{"compound": "Ca-substituted wurtzite Al0.75Sc0.25N, 12.5% on cation sites, with 4.17% of N sites vacant to compensate", "system": "zero external stress, single Al30Sc12Ca6N46 SQS cell, concerted ferroelectric switching via layered hexagonal geometry", "method": "r2SCAN+rVV10", "remark": "not checked against measurements; includes an atom's hop to another site", "polarization reversal barrier [meV per formula unit]": 88.0, "energy of the switched state relative to the initial state, with the dopant sites unchanged [meV per formula unit]": 21.4, "spontaneous polarization P_s (half the switched charge along c) [μC cm⁻²]": 86.3}
{"compound": "wurtzite AlN alloyed with Sc at 33.3% of the cation sites", "system": "cell relaxed to zero stress, single Al32Sc16N48 SQS, lowest-energy polarization inversion path found with no imposed uniformity, 48 f.u.", "method": "DFT-LDA", "remark": "not checked against measurements", "polarization reversal barrier [meV per formula unit]": 56.8}
{"compound": "cation–anion codoped Pca2₁ HfO2 (Al on 6.25% of cation sites, F on 3.12% of anion sites)", "system": "fully relaxed, one Hf30Al2O62F2 SQS, uniform switching through the tetragonal P4_2/nmc structure", "method": "HSE06 on r2SCAN+rVV10 geometries", "remark": "not checked against measurements; the tetragonal structure is distorted", "polarization reversal barrier [meV per formula unit]": 65.8}
{"compound": "Al- and Nb-codoped o-HfO2 (Pca2₁), Al at 6.25% and Nb at 6.25% of the cation sublattice", "system": "mechanically free, single SQS configuration Hf28Al2Nb2O64, uniform polarization flip, spacer layers turn polar and polar layers turn into spacers", "method": "r2SCAN+rVV10", "remark": "not checked against measurements", "polarization reversal barrier [meV per formula unit]": 50.9, "energy of the switched state relative to the initial state, with the dopant sites unchanged [meV per formula unit]": 9.8, "spontaneous polarization P_s (half the switched charge along c) [μC cm⁻²]": 49.2}
{"compound": "Pca2₁ ZrO2 with 3.12% Sn on the cation sites", "system": "fully relaxed, one Zr31SnO64 SQS, uniform switching through the tetragonal P4_2/nmc structure", "method": "DFT-LDA", "remark": "not checked against measurements", "polarization reversal barrier [meV per formula unit]": 37.1, "energy of the switched state relative to the initial state, with the dopant sites unchanged [meV per formula unit]": 0.0, "spontaneous polarization P_s (half the switched charge along c) [μC cm⁻²]": 55.7}
{"compound": "cation–anion codoped Pca2₁ Hf0.5Zr0.5O2 (V on 12.5% of cation sites, N on 6.25% of anion sites)", "system": "cell relaxed to zero stress, single Hf14Zr14V4O60N4 SQS, lowest-energy polarization inversion path found with no imposed uniformity, 32 f.u.", "method": "GGA-PBEsol", "remark": "not checked against measurements", "polarization reversal barrier [meV per formula unit]": 43.9}
{"compound": "polar orthorhombic (Pca21) ZrO2 with Y on 6.25% of the cation sites and compensating vacancies on 1.56% of the O sites", "system": "(001) film at -2% biaxial strain, one quasi-random Zr30Y2O63 cell, uniform polarization reversal through the tetragonal structure", "method": "DFT-LDA", "remark": "not checked against measurements", "polarization reversal barrier [meV per formula unit]": 23.8, "energy of the switched state relative to the initial state, with the dopant sites unchanged [meV per formula unit]": 14.9, "spontaneous polarization P_s (half the switched charge along c) [μC cm⁻²]": 54.1}
{"compound": "polar orthorhombic (Pca21) ZrO2", "system": "(001) film at +2% biaxial strain, uniform polarization reversal with oxygen crossing the cation planes, through Pbcm", "method": "HSE06 on r2SCAN+rVV10 geometries", "remark": "not checked against measurements", "polarization reversal barrier [meV per formula unit]": 180.5}
{"compound": "wurtzite ZnO alloyed with Be at 4.17% of the cation sites", "system": "cell relaxed to zero stress, single Zn46Be2O48 SQS, lowest-energy polarization inversion path found with no imposed uniformity, 48 f.u.", "method": "GGA-PBEsol", "remark": "not checked against measurements", "polarization reversal barrier [meV per formula unit]": 54.9}
{"compound": "wurtzite Al0.75Sc0.25N with Zn on 6.25% of the cation sites and compensating vacancies on 2.08% of the N sites", "system": "stress-free, one quasi-random Al33Sc12Zn3N47 cell, lowest unconstrained path found for polarization reversal in 48 formula units", "method": "r2SCAN+rVV10", "remark": "not checked against measurements", "polarization reversal barrier [meV per formula unit]": 73.4}
{"compound": "Be,O-codoped wurtzite AlN with 2.08% of the cation sites occupied by Be and 2.08% of the anion sites by O", "system": "zero external stress, single Al47BeN47O SQS cell, concerted ferroelectric switching via layered hexagonal geometry", "method": "GGA-PBEsol", "remark": "not checked against measurements", "polarization reversal barrier [meV per formula unit]": 193.8, "energy of the switched state relative to the initial state, with the dopant sites unchanged [meV per formula unit]": 0.0, "spontaneous polarization P_s (half the switched charge along c) [μC cm⁻²]": 133.5}
{"compound": "Y-doped polar orthorhombic HfO2 (Pca2₁) with Y on 12.5% of cation sites and charge-compensating vacancies on 3.12% of O sites", "system": "fully relaxed, one Hf28Y4O62 SQS, uniform switching through the tetragonal P4_2/nmc structure", "method": "GGA-PBEsol", "remark": "not checked against measurements", "polarization reversal barrier [meV per formula unit]": 35.9, "energy of the switched state relative to the initial state, with the dopant sites unchanged [meV per formula unit]": 32.3}
{"compound": "wurtzite AlN alloyed with Er at 33.3% of the cation sites", "system": "cell relaxed to zero stress, single Al32Er16N48 SQS, lowest-energy polarization inversion path found with no imposed uniformity, 48 f.u.", "method": "DFT-LDA", "remark": "not checked against measurements", "polarization reversal barrier [meV per formula unit]": 45.9}
{"compound": "wurtzite Al0.75Sc0.25N alloyed with Lu at 4.17% of the cation sites", "system": "zero external stress, single Al34Sc12Lu2N48 SQS cell, concerted ferroelectric switching via layered hexagonal geometry", "method": "HSE06 on r2SCAN+rVV10 geometries", "remark": "not checked against measurements", "polarization reversal barrier [meV per formula unit]": 119.5}
{"compound": "Y-doped polar orthorhombic Hf0.5Zr0.5O2 (Pca2₁) with Y on 6.25% of cation sites and charge-compensating vacancies on 1.56% of O sites", "system": "(001) thin film, in-plane biaxial strain -3%, one Hf15Zr15Y2O63 quasirandom supercell, homogeneous ferroelectric switching along the polar/spacer layer-exchange path", "method": "r2SCAN+rVV10", "remark": "not checked against measurements", "polarization reversal barrier [meV per formula unit]": 55.0, "energy of the switched state relative to the initial state, with the dopant sites unchanged [meV per formula unit]": 26.1, "spontaneous polarization P_s (half the switched charge along c) [μC cm⁻²]": 57.8}
{"compound": "Ni-doped polar orthorhombic ZrO2 (Pca2₁) with Ni on 3.12% of cation sites and charge-compensating vacancies on 1.56% of O sites", "system": "cell relaxed to zero stress, single Zr31NiO63 SQS, lowest-energy polarization inversion path found with no imposed uniformity, 32 f.u.", "method": "r²SCAN", "remark": "not checked against measurements; its saddle is one of uniform reversal", "polarization reversal barrier [meV per formula unit]": 31.9}